compound, case, functional, remark, result
dried a-SiO2 slab with a free OH coverage of 1.4 nm⁻² and strained Si exposed at the surface, "O atom (bonded to C and Si; one of 2 alike) of intact adsorbed SiPh(OMe)3, coverage 0.69 per nm²", r2SCAN ΔSCF on r2SCAN+rVV10 geometries, "its lab check passed, but had no case like this; one small patch, and a learned potential made the glass; the surface is metastable, as it has a lower form; at best metastable, as a reacted form is lower", "core-level O 1s binding energy (from the vacuum level of the adsorbate-free surface, calibrated to one measured line) 538.81 eV; core-level O 1s binding-energy shift (relative to the substrate's own line) 0.65 eV; initial-state part of the O 1s shift (relative to the substrate's own line) 0.56 eV; final-state (screening) part of the O 1s shift (relative to the substrate's own line) 0.09 eV"
"bare, unpassivated (001) surface of the monoclinic polymorph of HfO2", "surface O atom (bonded to 4 Hf; 2.9 Å below the adsorbate-free surface's top heavy atom) beside reacted B2H6 (split into BH2 (on Hf and O) and BH4 (on Hf)), coverage 0.95 per nm²", HSE06 ΔSCF on r2SCAN+rVV10 geometries, "its lab check passed, but had no case like this; the surface is metastable, as it has a lower form; other products may be lower", "core-level O 1s binding energy (from the vacuum level of the adsorbate-free surface, calibrated to one measured line) 535.90 eV; core-level O 1s binding-energy shift (relative to the substrate's own line) -0.14 eV"